DFT results

DD-r2SCAN + one-dimensional multiphonon theory with HSE06 coupling gives chromium on the silicon site (CrSi) in sinoite (disilicon dinitride oxide) (M_tot = 3 μ_B at q = -3, M_tot = 4 μ_B at q = -4) (remark: one charge is never the lowest (negative U); the same atoms are lower as another defect; the spin is unsure; an unsure charge correction; the repulsion is overstated; such values missed their lab check badly, and real capture can be far faster) a σn (direct multiphonon, 300 K, q = -3) of 1.2e-23 cm².
HSE06 predicts that boron on the oxygen site (BO) in ceria (CeO₂) (space group Fm3̄m, no. 225) (remark: this charge state isn't settled) has a dNN(B–O) at q = +5 of 1.38 Å and a B displacement from the ideal lattice site, charge state +5 of 1.47 Å.
r2SCAN+rVV10 predicts that a single Co adatom on Al(111) with Ru in a quarter of its top layer (remark: a lower site may have been missed; the adatom is metastable, as it's lower once it enters or rearranges the surface; functionals disagree on its spin; the added element's arrangement is assumed) has a nearest-neighbour distance to Al at the preferred adsorption site of 2.41 Å, a height h at the preferred adsorption site, above the top atom of the clean surface of 1.66 Å and a Hirshfeld spin moment (absolute value) of the adsorbed atom at its global-minimum adsorption site of 1.99 Bohr magnetons.
LDA predicts that polar orthorhombic (Pca21) Hf0.5Zr0.5O2 with Y on 12.5% of the cation sites and W on 6.25% of the cation sites (stress-free, one quasi-random Hf13Zr13Y4W2O64 cell, lowest unconstrained path found for polarization reversal in 32 formula units) (remark: not checked against measurements) has a polarization reversal barrier of 25.0 meV per formula unit.
HSE06 gives an oxygen vacancy next to an oxygen vacancy (VO–VO) in zircon (ZrSiO₄) (charge -3, spin 1/2, about C1 symmetry, nucleus: Zr with 6 O at 2.13 to 2.72 Å and 1 Zr at 3.09 Å, 3.09 Å from the atom with the most spin) (remark: hardly checked against measurements for such a metal; the orbital term is left out, and may be large; the isotropic part lacks core polarization) an axial hyperfine parameter b of ⁹¹Zr (defined by A∥ = a + 2b) of -9.56 MHz.
r2SCAN+rVV10 predicts that the noncentrosymmetric orthorhombic Pca2₁ polymorph of Hf₀.₅Zr₀.₅O₂ (epitaxially strained to the (011) plane of the polar phase at +1% biaxial strain, in its own lowest-energy orientation, single Hf₁₆Zr₁₆O₆₄ SQS) has an average QTAIM atomic charge of Hf of 2.73 e, an average QTAIM atomic charge of Zr of 2.69 e and an average QTAIM atomic charge of O of -1.36 e.
r2SCAN+rVV10 predicts that an unsupported (011) nanosheet comprising 8 cationic layers of orthorhombic Pca21-ZrO₂ (c-axis polarization, 1 HCl added to each side of the slab, in-plane cell area 38 Å²) (remark: not checked against measurements; includes the effect of the field from its faces' net charge; the bare film is only metastable; it may have no barrier to the lower form; only metastable) has a total-energy change on adsorption per HCl added to the pristine slab (negative if stabilizing) of -2.412 eV.
HISS gives tantalum in an interstitial position (Taᵢ) in beta-silicon nitride (M_tot = 3 μ_B at q = +2, M_tot = 2 μ_B at q = +1) (remark: such values missed their lab check) a photoluminescence linewidth at 0 K for recombination of a conduction-band electron with the defect in charge state +2 of 0.52 eV and a luminescence band width at 0 K for capture of a hole by the defect with charge +1 of 0.57 eV.
r2SCAN+rVV10 gives a two-layer ZrSSe on ZrS₂ heterostructure in the AbC AcB stacking, with Se-Zr-S sequence from the bottom in the top layer (site letters run upward, cations lowercase and anions uppercase, layers constrained to equal in-plane lattice constants) (remark: not checked against measurements) a calculated energy gap of 0.97 eV.
PBEsol on rescaled r2SCAN geometries (VASP) predicts that Sb substituting for Ga at the (111) coherent twin boundary in gallium phosphide (space group F4̄3m, no. 216) (twinned by rotation, not reflection, net charge 0) (remark: not checked against measurements) has an E_seg at the site nearest the fault plane, negative for binding of -0.062 eV and a ΔE_seg (most favorable site near the fault, negative = segregation favored) of -0.204 eV.
transition-state theory with Eckart tunneling on r2SCAN-D4//ωB97X-D3(BJ) predicts that gas-phase abstraction from Ta(CH₃)₃Cl₂ by GeH₃ to form Ta(CH₃)₃Cl and GeH₃Cl (remark: not checked against measurements; a structure keeps a stray imaginary mode; strong spin-orbit coupling is left out) has a log10 of the high-pressure-limit rate constant (cm³ molecule⁻¹ s⁻¹) at 100 °C of -19.6, a log10 of the high-pressure-limit rate constant (cm³ molecule⁻¹ s⁻¹) at 200 °C of -18.4, a log10 of the high-pressure-limit rate constant (cm³ molecule⁻¹ s⁻¹) at 300 °C of -17.5 and a log10 of the high-pressure-limit rate constant (cm³ molecule⁻¹ s⁻¹) at 400 °C of -16.9.
optB88-vdW//rev-vdW-DF2 gives the surface reaction Rh(CH₃)(PF₃)₂(ads) + H(ads) → Rh(PF₃)₂(ads) + CH₄(ads) on Rh(100) (remark: this method puts whole depositions too far uphill; a bond is so stretched that an adsorbate may be little more than its pieces; a ligand is bound by another atom than usual) a ΔE_rxn (species adsorbed separately) of -0.02 eV.
ωB97M-V/C-PCM//B3LYP-D4 gives Si–O bond cleavage by H₃PO₄ in the low-k organosilicate cluster model Si(CH₃)(OH)₂-OSiH₃ in aqueous solution (6 additional explicit water molecules, 1 M etchant, associative mechanism) (remark: this method missed its lab check) a Gibbs free energy of the reactant complex relative to the separated reactants at 25 °C of 14.4 kJ mol⁻¹, a ΔG_TS1 vs. isolated reactants (Si–O bond making plus 2 H transfers, T = 25 °C) of 76.2 kJ mol⁻¹, a Gibbs free energy change ΔG on going from the separated reactants to the second TS (Si–O scission) at 25 °C of 73.9 kJ mol⁻¹ and a ΔG(separated reactants → product complex) at 25 °C of 31.5 kJ mol⁻¹.
B3LYP-D4/C-PCM predicts that the aqueous cleavage of the Zr-N bond of Zr(OH)3-NHZr(OH)3 (a cluster model of the oxidised surface of a nitride of Zr) by HCl (3 further explicit waters, etchant at 1 mol/L, its parts already together, a path on which the metal first binds the new group) (remark: this method missed its lab check; the metal has fewer neighbors than in many solids, so may react far more easily than its film; the metal may hold too few waters; ωB97M-V's barriers on metals are below measured ones; forms with a further bridge, which can be much lower, were left out) has a free energy difference at 25 °C between the two points that fix the ωB97M-V barrier (upper minus lower) of 45.3 kJ mol⁻¹.
LAK on r2SCAN geometries gives a Ga atom (bonded to 5 O; 3.45 Å from the defect) at an O vacancy (charge +2; the missing O was bonded to 2 In and 1 Ga; nearest metals In at 2.0 Å, In at 2.1 Å, Ga at 2.4 Å, In at 2.9 Å and Ga at 3.4 Å) in amorphous In-Ga mixed oxide with a molar In-to-Ga ratio of 2:1 (remark: such values missed their lab check; a learned potential made the glass; includes a lasting rearrangement of the glass) a ⁷¹Ga QCC (C_Q) of -9.7 MHz.
r2SCAN+rVV10 gives a C atom (in C12H29N3Ta; bonded to N and 3 C) of the adsorbed product of the step O-H* + Ta(NtBu)(NEt2)3 → O-Ta(NtBu)(NEt2)2* + HNEt2 on hydroxylated monoclinic HfO₂ (1̄11) facet with 2.3 terminal OH and 2.3 μ-OH groups per nm² (adsorbed at a surface density of 0.76 × 10¹⁴ per cm²) (remark: the product may have lower forms) a bond distance R(C–N) of 1.50 Å, a smallest bonded C–C distance of 1.53 Å, a maximum C–C bond length of 1.55 Å and a perpendicular height above the outermost heavy atom of the adsorbate-free substrate of 1.7 Å.